{"compound": "Na3H2At", "space_group": "I4/mmm, no. 139", "method": "DFT-r2SCAN", "a-axis length [Å]": 4.583, "lattice constant c [Å]": 12.06, "theoretical density [g/cc]": 3.683, "nearest-neighbor distance averaged over all atoms [Å]": 2.496, "average distance between Na and its 2 nearest neighbours [Å]": 2.369}
{"compound": "InGa3As4", "space_group": "P3m1, no. 156", "method": "DFT-r2SCAN", "a-axis length [Å]": 4.070, "lattice constant c [Å]": 13.47, "theoretical density [g/cc]": 5.360, "nearest-neighbor distance averaged over all atoms [Å]": 2.477}